First-principles data

Compound; Space group; Case; lab value; Theory; Surface energy per unit area [J/m²]
(0001)-oriented β-trisilicon tetranitride surface; -; slab thickness = 4.4 Å; Si3N4 (phase not stated): mean surface energy 1.8 J/m² (powder, clean, not oxidised); PET-MAD-S 1.6+D3(BJ) (machine-learned potential); 3.33
(010)-oriented Hf2TiN3 surface; Immm; slab thickness = 4.5 Å; -; DFT (PBE); 1.46
(010)-oriented CrB-type YGe surface; -; slab thickness = 16.1 Å; -; DFT (PBE); 0.95
stishovite (silicon dioxide); -; (001) facet, slab thickness = 5.4 Å; SiO2 (amorphous): mean surface energy 0.259 J/m² (296 K, heat of solution); DFT (PBE); 0.75
(100)-oriented beta-Sn-type indium(III) antimonide surface; -; slab thickness = 14.5 Å; -; DFT (PBEsol); 0.44
(10-11)-oriented GaAlO3 surface; R-3; slab thickness = 16.3 Å; -; MACE-MPA-0 (machine-learned potential); 1.62
Al3NPAs; P3m1; (11-20) surface, 3.7 Å film; -; DFT (PBEsol); 0.35
(110)-oriented B2 ruthenium monoaluminide surface; Pm-3m; slab thickness = 10.6 Å; -; DFT (PBE); 2.26